Simulation summary

Sr3MoO6 (space group P21/c, monoclinic), oxygen-site fluorine, site 4e at 0.4 0.24 0.06
functional: r2SCAN with HSE06 band edges
remark: further charges may be stable
unpaired-spin count for q = +1: 0.00
unpaired-spin count for q = 0: 1

CsNdO2 (space group P63/mmc), (11-20) surface, ending in CsNdO2 over CsNdO2
functional: r²SCAN
filled surface-state position with respect to the VB maximum: 0.29 eV
average surface stress (f_xx + f_yy)/2 (positive in tension): 0.0 N/m

Mg0.125Zn0.875V2O4 (space group I41/a, tetragonal), random substitutional alloy
functional: r2SCAN+U
average volume per atom: 11 Å³/atom

ordered Mg0.4Zn0.6Se0.2S0.8 (space group I-4m2, tetragonal), selenium-site fluorine, in the growth that favours it most
functional: r2SCAN with HSE06 band edges
formation energy (E_F = E_g/2): 1.12 eV

Cu3Sn (space group I4/mmm, tetragonal), (001) surface plane, terminated by half a plane of CuSn, with 2 Cu beneath
functional: r²SCAN
average surface stress (f_xx + f_yy)/2 (positive in tension): -1.4 N/m

Bi(BF4)3 (space group P63/m, hexagonal), hydrogen in an interstitial position
functional: HSE
(-1/+1) defect level above the top of the valence band: 5.59 eV
(-1/+1) defect level below the bottom of the conduction band: 2.36 eV

BiSb7Te12 (space group C2/m, monoclinic), bismuth-site vacancy, in the growth that favours it most
functional: r2SCAN+rVV10 with HSE06 band edges
formation energy at the VBM for charge state +1: 1.05 eV
formation energy at the VBM for charge state 0: 0.55 eV
formation energy at the VBM for charge state -1: 0.55 eV
formation energy at the VBM for charge state -2: 0.55 eV
formation energy at the VBM for charge state -3: 0.56 eV

rhombohedral LaOF, lanthanum-site vanadium
functional: DD-RSH-CAM
remark: further charges may be stable
(+1/+2) defect level above the top of the valence band: 2.70 eV
(+1/+2) defect level below the bottom of the conduction band: 4.83 eV
(0/+1) defect level above the top of the valence band: 3.52 eV
(0/+1) defect level below the bottom of the conduction band: 4.02 eV
(-1/0) defect level above the top of the valence band: 5.16 eV
(-1/0) defect level below the bottom of the conduction band: 2.38 eV